At the r2SCAN level, the (010) surface of NaAuSe2 [P21/c] (12.5 Å film) shows a mean NN distance of 2.578 Å, a slab thickness between the outermost nuclei of 11.18 Å and a shortest interatomic distance d$_{min}$ of 2.359 Å.